Relaxed structures from a DFT study of S on O's site in HfZrO4 (Pc); polar orthorhombic phase, Hf and Zr in alternate (001) planes, at a 3-fold site of O

They can include metastable forms, forms that only their symmetry keeps from distorting, and reference structures, such as a clean host or a free molecule. Many lattices were held, and may come from another functional. Learned potentials proposed many of the starting structures, and made any amorphous part.

A supercell with the defect (16 Hf, 63 O, 1 S and 16 Zr atoms, charge -1, net moment 1 μB), relaxed in r2SCAN:
96
Lattice="10.5309 0 -0.0159 -0.0154 5.0511 10.1562 5.2654 -10.1022 -0.008" pbc="T T T"
Hf 10.727 -8.907 0.03
Hf 8.085 -6.231 -0.006
Hf 10.743 -3.879 -0.014
Hf 2.793 -1.15 0.023
Hf 8.086 -1.173 -0.004
O 11.949 -5.25 1.238
O 6.667 -5.249 1.24
O 4.058 -4.826 1.228
O 9.312 -4.841 1.256
O 1.398 -0.18 1.272
O 6.694 -0.188 1.251
O 4.041 0.212 1.281
O 9.316 0.195 1.251
O 5.924 -7.942 1.835
O 8.564 -7.201 1.821
O 13.842 -7.2 1.792
O 5.939 -2.917 1.818
O 11.207 -2.902 1.82
O 11.213 -7.961 1.855
O 3.262 -2.138 1.865
O 8.576 -2.138 1.856
Zr 5.097 -6.21 2.511
Zr 10.353 -6.231 2.521
Zr 7.731 -3.88 2.508
Zr 13.008 -3.883 2.516
Zr 5.09 -1.216 2.488
Zr 10.369 -1.186 2.528
Zr 2.456 1.193 2.535
Zr 7.758 1.178 2.527
O 11.761 -5.279 3.793
O 6.49 -5.247 3.795
O 3.85 -4.878 3.808
O 9.137 -4.881 3.791
O 6.509 -0.253 3.755
O 1.223 -0.196 3.817
O 3.841 0.156 3.772
O 9.126 0.185 3.811
O 9.771 -7.281 4.325
O 7.165 -7.918 4.376
O 15.053 -7.244 4.351
O 7.183 -2.897 4.38
O 12.436 -2.897 4.357
O 4.538 -2.199 4.35
O 9.828 -2.193 4.371
O 7.157 2.154 4.372
Hf 5.401 1.083 4.924
Hf 10.707 -3.905 5.038
Hf 8.061 -6.218 5.079
Hf 13.313 -6.246 5.072
Hf 5.422 -3.891 5.064
Hf 2.787 -1.191 5.061
Hf 8.083 -1.21 5.065
Hf 10.702 1.169 5.057
O 4.002 0.138 6.244
O 6.6 -5.25 6.311
O 11.917 -5.219 6.317
O 14.542 -4.866 6.312
O 9.185 -4.673 6.279
O 6.695 -0.23 6.275
O 11.939 -0.202 6.315
O 9.344 0.164 6.316
O 5.905 -2.878 6.893
O 11.189 -2.927 6.906
O 3.3 -2.16 6.895
O 11.169 2.13 6.899
O 8.572 2.871 6.897
O 3.178 3.014 6.936
O 8.561 -2.102 6.955
S 5.715 2.026 7.192
Zr 15.628 -6.23 7.588
Zr 13.011 -3.863 7.605
Zr 7.665 -3.843 7.608
Zr 10.403 -1.209 7.618
Zr 5.115 -1.125 7.581
Zr 7.897 1.081 7.63
Zr 2.477 1.219 7.587
Zr 10.222 -5.9 7.68
O 6.471 -5.237 8.888
O 11.786 -5.195 8.909
O 14.396 -4.857 8.874
O 6.577 -0.267 8.885
O 11.803 -0.173 8.868
O 3.879 0.217 8.867
O 9.213 0.174 8.919
O 9.067 -4.7 8.97
O 12.441 -2.833 9.444
O 4.537 -2.168 9.43
O 7.151 -2.867 9.497
O 9.841 -2.152 9.492
O 1.924 2.194 9.462
O 9.828 2.872 9.453
O 7.281 2.116 9.575
O 4.547 3.005 9.618
Hf 5.418 -3.86 10.146
Hf 13.35 -1.143 10.113
Hf 5.468 1.219 10.068

A supercell with the defect (16 Hf, 63 O, 1 S and 16 Zr atoms, charge -1, net moment 1 μB), relaxed in HSE06:
96
Lattice="10.5309 0 -0.0159 -0.0154 5.0511 10.1562 5.2654 -10.1022 -0.008" pbc="T T T"
Hf 5.434 -8.901 0
Hf 10.732 -8.897 0.043
Hf 8.083 -6.237 0.002
Hf 10.741 -3.869 -0.009
Hf 8.08 -1.17 0.005
Hf 2.794 -1.146 0.034
O 6.679 -5.234 1.244
O 11.96 -5.231 1.24
O 4.07 -4.836 1.231
O 9.322 -4.848 1.262
O 1.408 -0.162 1.281
O 6.709 -0.17 1.264
O 4.059 0.196 1.311
O 9.327 0.189 1.263
O 5.938 -7.922 1.82
O 8.576 -7.218 1.812
O 13.852 -7.215 1.775
O 5.948 -2.892 1.793
O 11.219 -2.879 1.8
O 3.274 -2.155 1.849
O 8.586 -2.151 1.841
O 11.229 -7.936 1.851
Zr 5.089 -6.21 2.514
Zr 10.35 -6.227 2.526
Zr 7.725 -3.872 2.51
Zr 13.005 -3.877 2.522
Zr 5.088 -1.218 2.508
Zr 10.363 -1.187 2.539
Zr 2.453 1.191 2.544
Zr 7.754 1.183 2.545
O 11.743 -5.264 3.79
O 6.468 -5.232 3.793
O 3.832 -4.889 3.809
O 9.116 -4.888 3.787
O 1.205 -0.185 3.822
O 6.485 -0.235 3.765
O 3.82 0.15 3.792
O 9.106 0.17 3.824
O 9.764 -7.283 4.313
O 15.039 -7.258 4.328
O 12.428 -2.886 4.335
O 4.529 -2.214 4.337
O 7.145 -7.907 4.35
O 7.171 -2.886 4.36
O 9.819 -2.204 4.354
O 7.145 2.165 4.367
Hf 5.387 1.091 4.938
Hf 10.709 -3.899 5.047
Hf 8.045 -6.224 5.066
Hf 13.307 -6.248 5.078
Hf 5.421 -3.889 5.077
Hf 2.787 -1.202 5.079
Hf 8.083 -1.225 5.086
Hf 10.696 1.176 5.064
O 6.61 -5.256 6.317
O 11.921 -5.205 6.316
O 14.552 -4.883 6.32
O 9.206 -4.696 6.28
O 6.719 -0.217 6.29
O 11.96 -0.185 6.323
O 4.028 0.104 6.258
O 9.363 0.15 6.336
O 5.933 -2.872 6.875
O 11.212 -2.897 6.878
O 3.32 -2.19 6.882
O 8.587 -2.128 6.944
O 11.174 2.144 6.888
O 3.192 2.945 6.862
O 8.586 2.853 6.877
S 5.734 2.035 7.194
Zr 15.624 -6.236 7.599
Zr 7.683 -3.877 7.626
Zr 12.999 -3.873 7.609
Zr 10.405 -1.219 7.635
Zr 5.125 -1.142 7.591
Zr 7.906 1.083 7.632
Zr 2.472 1.213 7.594
Zr 10.163 -5.914 7.715
O 6.462 -5.223 8.895
O 11.767 -5.179 8.916
O 14.382 -4.864 8.878
O 6.569 -0.253 8.885
O 11.789 -0.157 8.871
O 3.871 0.208 8.863
O 9.196 0.173 8.925
O 9.091 -4.647 9.032
O 12.433 -2.812 9.414
O 4.535 -2.17 9.418
O 1.912 2.213 9.433
O 9.816 2.866 9.434
O 7.143 -2.853 9.482
O 9.848 -2.134 9.491
O 7.271 2.132 9.56
O 4.519 2.995 9.586
Hf 13.349 -1.144 10.118
Hf 5.471 1.225 10.065

A supercell with the defect (16 Hf, 63 O, 1 S and 16 Zr atoms, charge -1, net moment 1 μB), relaxed in PBEsol:
96
Lattice="10.5309 0 -0.0159 -0.0154 5.0511 10.1562 5.2654 -10.1022 -0.008" pbc="T T T"
Hf 10.727 -8.904 0.032
Hf 8.088 -6.233 -0.004
Hf 10.745 -3.879 -0.013
Hf 2.794 -1.153 0.021
Hf 8.087 -1.176 -0.002
O 11.95 -5.252 1.247
O 6.668 -5.246 1.249
O 4.06 -4.828 1.234
O 9.312 -4.84 1.266
O 1.398 -0.181 1.28
O 6.697 -0.186 1.257
O 4.041 0.212 1.284
O 9.318 0.193 1.259
O 5.93 -7.937 1.83
O 8.571 -7.205 1.82
O 13.848 -7.206 1.789
O 5.947 -2.908 1.806
O 11.214 -2.899 1.817
O 11.217 -7.957 1.854
O 3.269 -2.145 1.857
O 8.582 -2.144 1.85
Zr 5.095 -6.208 2.511
Zr 10.349 -6.229 2.524
Zr 7.728 -3.881 2.51
Zr 13.007 -3.885 2.515
Zr 5.087 -1.214 2.487
Zr 10.368 -1.184 2.527
Zr 2.453 1.191 2.533
Zr 7.756 1.177 2.527
O 11.761 -5.281 3.799
O 6.487 -5.247 3.801
O 3.848 -4.879 3.812
O 9.134 -4.882 3.798
O 6.509 -0.256 3.759
O 1.223 -0.197 3.821
O 3.84 0.158 3.774
O 9.125 0.183 3.814
O 9.776 -7.275 4.329
O 15.053 -7.244 4.344
O 4.536 -2.197 4.34
O 7.167 -7.919 4.367
O 7.18 -2.898 4.37
O 12.437 -2.9 4.353
O 9.827 -2.194 4.362
O 7.156 2.151 4.37
Hf 5.401 1.083 4.924
Hf 10.709 -3.904 5.037
Hf 8.06 -6.22 5.08
Hf 13.315 -6.249 5.07
Hf 5.421 -3.889 5.065
Hf 2.788 -1.19 5.061
Hf 8.084 -1.21 5.062
Hf 10.705 1.169 5.057
O 4 0.143 6.25
O 6.598 -5.247 6.321
O 11.909 -5.23 6.329
O 14.537 -4.868 6.319
O 9.186 -4.675 6.29
O 6.697 -0.223 6.282
O 11.938 -0.201 6.324
O 9.344 0.166 6.322
O 5.907 -2.869 6.887
O 11.193 -2.926 6.9
O 3.305 -2.162 6.892
O 8.563 -2.107 6.949
O 11.177 2.138 6.892
O 8.571 2.864 6.895
O 3.193 3.021 6.942
S 5.707 2.016 7.208
Zr 15.622 -6.228 7.589
Zr 13.005 -3.861 7.603
Zr 7.655 -3.839 7.607
Zr 10.398 -1.206 7.615
Zr 5.111 -1.114 7.583
Zr 7.895 1.076 7.631
Zr 2.472 1.219 7.588
Zr 10.221 -5.896 7.677
O 6.467 -5.235 8.891
O 11.772 -5.198 8.91
O 14.387 -4.86 8.878
O 6.578 -0.27 8.891
O 11.803 -0.173 8.871
O 3.876 0.217 8.871
O 9.213 0.172 8.924
O 9.066 -4.71 8.963
O 12.442 -2.839 9.439
O 4.537 -2.167 9.421
O 9.83 2.872 9.447
O 7.153 -2.87 9.489
O 9.84 -2.155 9.48
O 1.923 2.193 9.454
O 7.285 2.114 9.562
O 4.55 3.009 9.605
Hf 5.417 -3.858 10.146
Hf 13.351 -1.144 10.113
Hf 5.472 1.22 10.063

A supercell with the defect (16 Hf, 63 O, 1 S and 16 Zr atoms, charge -1, net moment 1 μB), relaxed in RPBE:
96
Lattice="10.5309 0 -0.0159 -0.0154 5.0511 10.1562 5.2654 -10.1022 -0.008" pbc="T T T"
Hf 10.729 -8.911 0.02
Hf 2.791 -1.15 0.012
O 6.649 -5.261 1.233
O 11.934 -5.267 1.235
O 4.044 -4.814 1.224
O 9.298 -4.83 1.25
O 6.679 -0.203 1.247
O 9.299 0.204 1.246
O 1.381 -0.195 1.267
O 4.023 0.226 1.274
O 8.552 -7.188 1.844
O 13.831 -7.19 1.815
O 5.926 -2.928 1.835
O 11.197 -2.918 1.842
O 5.911 -7.956 1.856
O 11.2 -7.976 1.875
O 3.251 -2.129 1.883
O 8.564 -2.13 1.874
Zr 5.095 -6.207 2.502
Zr 10.352 -6.227 2.509
Zr 7.725 -3.885 2.495
Zr 13.008 -3.89 2.503
Zr 5.087 -1.21 2.478
Zr 10.365 -1.184 2.516
Zr 2.452 1.188 2.523
Zr 7.754 1.172 2.515
O 6.522 -0.268 3.749
O 6.504 -5.265 3.786
O 11.775 -5.296 3.782
O 3.863 -4.863 3.798
O 9.148 -4.865 3.778
O 1.234 -0.212 3.805
O 3.851 0.172 3.761
O 9.137 0.199 3.799
O 9.799 -7.253 4.348
O 15.076 -7.222 4.37
O 7.2 -2.918 4.389
O 12.459 -2.921 4.375
O 4.558 -2.176 4.364
O 9.848 -2.172 4.385
O 7.18 2.132 4.389
O 1.925 2.161 4.399
Hf 5.407 1.088 4.924
Hf 10.709 -3.908 5.024
Hf 2.788 -1.19 5.05
Hf 10.706 1.167 5.047
Hf 8.068 -6.218 5.072
Hf 13.315 -6.248 5.063
Hf 5.424 -3.892 5.052
Hf 8.084 -1.209 5.052
O 3.984 0.16 6.243
O 6.588 -5.26 6.308
O 11.899 -5.242 6.314
O 14.527 -4.854 6.307
O 9.173 -4.662 6.271
O 6.68 -0.234 6.27
O 11.924 -0.216 6.312
O 9.332 0.173 6.307
O 5.891 -2.885 6.909
O 11.176 -2.946 6.927
O 3.289 -2.146 6.915
O 11.161 2.12 6.918
O 8.554 2.882 6.922
O 8.548 -2.092 6.973
O 3.179 3.031 6.962
S 5.7 2.015 7.216
Zr 15.623 -6.227 7.577
Zr 13.008 -3.866 7.591
Zr 7.656 -3.842 7.599
Zr 10.399 -1.207 7.605
Zr 5.109 -1.116 7.572
Zr 7.889 1.075 7.619
Zr 2.476 1.217 7.576
Zr 10.224 -5.893 7.662
O 6.48 -5.251 8.877
O 11.794 -5.218 8.895
O 14.403 -4.845 8.863
O 6.583 -0.283 8.872
O 11.811 -0.189 8.857
O 3.88 0.225 8.861
O 9.222 0.186 8.906
O 9.076 -4.691 8.951
O 4.555 -2.149 9.444
O 7.167 -2.887 9.513
O 12.462 -2.862 9.46
O 9.86 -2.135 9.506
O 1.945 2.171 9.478
O 9.848 2.894 9.471
O 7.299 2.092 9.585
O 4.569 3.027 9.631
Hf 5.415 -3.862 10.138
Hf 8.072 -1.181 10.143
Hf 13.348 -1.146 10.105
Hf 5.465 1.219 10.055
Hf 10.729 1.171 10.133
Hf 8.069 3.875 10.14
